First-principles data

ScNbO<sub>4</sub> (space group C2/c) | MACE-MPA-0 (machine-learned potential) (remark: without LO-TO splitting) | highest zone-center phonon frequency 778 cm-1
ordered PbS<sub>0.25</sub>Te<sub>0.75</sub> (space group C2/m), (100) face, t<sub>film</sub> = 21.8 Å | LDA | ionization energy 5.2 eV
chalcopyrite CdGeAs<sub>2</sub> (space group I-42d), Y<sub>Cd</sub> center, substituted fraction x = 1/10 | r²SCAN | substitution energy -0.8 eV
Sr<sub>7</sub>CaNi<sub>2</sub>S<sub>12</sub> (space group R32) | B1WC | computed band gap 1.3 eV